Crystal  Space group  Case  Method  Remark  Result
wurtzite AlN  P63mc  Ti on Al's site next to Zr on Al's site, charge +1, spin 1/2, about Cs symmetry, nucleus: Ti with 4 N at 1.94 to 2.07 Å, part of the defect and with the most spin  r2SCAN on HSE06 geometries  transition-metal guests' couplings missed their lab check; much of the isotropic part may be the PAW potential's error; the orbital term is left out, and may be large; in a test radical the isotropic part was over 25% off the all-electron value  ⁴⁷Ti isotropic hyperfine coupling constant 20.4 MHz
tetragonal SrTiO3  I4/mcm  Rh on Ti's site, charge +1, spin 1, about C1 symmetry, nucleus: Ti with 6 O at 1.85 to 2.14 Å, 3.99 Å from the atom with the most spin, mean of 2 alike  DD-PBE0 on HSE06 geometries  hardly checked against measurements for such a metal; some of the distortion may be the host's own  ⁴⁷Ti isotropic hyperfine coupling constant 0.51 MHz; ⁴⁷Ti anisotropic hyperfine coupling b (A∥ = a + 2b) -0.03 MHz
beta-gallia  C2/m  Ti–F defect pair (Ti_{Ga}–F_{O}), charge +1, spin 1/2, on the O site with 3 Ga at a mean 1.91 Å and the Ga site with 6 O at a mean 2.00 Å, about C1 symmetry, nucleus: Ti with 5 O at 1.95 to 2.14 Å and 1 F at 2.14 Å, part of the defect and with the most spin  HSE06  transition-metal guests' couplings missed their lab check; much of the isotropic part may be the PAW potential's error; the orbital term is left out, and may be large  ⁴⁷Ti isotropic hyperfine coupling constant 45.5 MHz